We ran r2SCAN on FeTa₂Se₄ (space group C2/m) and found that its average volume per atom is 19.6 A^3/atom.

We ran r2SCAN on Sr2VH6 (space group Fm-3m) and found that its average volume per atom is 12.6 A^3/atom.

When BaNi2S4 (space group P21/m) is calculated with r2SCAN, the average volume per atom is 20.4 A^3/atom.

We ran r²SCAN+rVV10 on RbPu₂Br₅ (space group I4/mcm) and found that its average volume per atom is 30.4 A^3/atom.

We ran r2SCAN on Sc₂PtIn₈ (space group P4/mmm) and found that its average volume per atom is 22.5 A^3/atom.

We ran r2SCAN on CsCo₂Se₂ (space group I4/mmm) and found that its average volume per atom is 23.4 A^3/atom.

We ran r2SCAN on Ir₃AuZn₄ (space group I4/mmm) and found that its average volume per atom is 13.9 A^3/atom.

We ran r2SCAN on La₂MgZn₄Ga₃ (space group P4̄m2) and found that its average volume per atom is 20.1 A^3/atom.

We ran r²SCAN+U on Rb2SrMnF6 (space group Fm-3m) and found that its average volume per atom is 17.9 A^3/atom.

When Ca₄RhN (space group C2/c) is calculated with r2SCAN, the average volume per atom is 24.2 A^3/atom.

We ran r²SCAN+rVV10 on Cs₃Ce₂AcTe₆ (space group C2/m) and found that its average volume per atom is 43.3 A^3/atom.

When LaMgPd₂Al (space group I4̄m2) is calculated with r2SCAN, the average volume per atom is 20.6 A^3/atom.

When Mg₈Cu₂Al₄Si₇ (space group Pm) is calculated with r2SCAN, the average volume per atom is 17.7 A^3/atom.

We ran r2SCAN on V₅Ru₆Rh (space group Immm) and found that its average volume per atom is 13.5 A^3/atom.

When La2CoAgGa (space group P21/m) is calculated with r2SCAN, the average volume per atom is 24.5 A^3/atom.

When CsNpWO6 (space group Imma) is calculated with r²SCAN+U, the average volume per atom is 17.5 A^3/atom.